According to HSE06 + spin-orbit coupling, mobile holes (h⁺) in rhombohedral Ge3As2Se6 (space group R-3m) has a thermoelectric power at 900 K and a carrier density of 1e+18 cm⁻³ of 67 μV/K, a thermoelectric power at 900 K and a carrier density of 1e+19 cm⁻³ of 269 μV/K, a thermoelectric power at 900 K and a carrier density of 1e+20 cm⁻³ of 230 μV/K and a thermoelectric power at 900 K and a carrier density of 1e+21 cm⁻³ of 105 μV/K. According to r2SCAN + spin-orbit coupling, mobile holes (h⁺) in rhombohedral InS (space group R-3m) has a thermoelectric power at 900 K and a carrier density of 1e+18 cm⁻³ of 609 μV/K, a thermoelectric power at 900 K and a carrier density of 1e+19 cm⁻³ of 412 μV/K, a thermoelectric power at 900 K and a carrier density of 1e+20 cm⁻³ of 221 μV/K and a thermoelectric power at 900 K and a carrier density of 1e+21 cm⁻³ of 73 μV/K.